At the mBJ level, a Pd dopant on a Cu site in Be2CuGaTe4 (space group I-42m, No. 121) (1/4 substitution) (remark: doubtful) shows a total magnetic moment per cell of 0.331 μB and a largest on-site spin moment of 0.137 μB.
At the optB88-vdW level, a Sb dopant on a Hf site in Rb2Ag2HfS4 (space group C222, No. 21) (1/4 substitution) shows a total magnetic moment per cell of 1 μB and a largest on-site spin moment of 0.200 μB.